Computed values

When AlP2N3 [C2/m] (-1% biaxial strain in the (001) plane) is calculated with rev-vdW-DF2 (remark: doubtful), the near-Fermi-level density of states (DOS, window half-width ≈ 0.4 eV) is 0.174 states/eV per atom. When the sodium carbide NaC8 [Fddd] is calculated with PBE (remark: doubtful), the near-Fermi-level density of states (DOS, window half-width ≈ 0.4 eV) is 0.187 states/eV per atom. We ran PBE on Co3S4 [Fd-3m] (+0.75% biaxial strain in the (001) plane) and found that its near-Fermi-level density of states (DOS, window half-width ≈ 0.4 eV) is 0.614 states/eV per atom. When CuO (cupric oxide) [P63/mmc] ((0001) plane strained biaxially by +1%) is calculated with PBE+D3(BJ) (remark: doubtful), the near-Fermi-level density of states (DOS, window half-width ≈ 0.4 eV) is 0.982 states/eV per atom.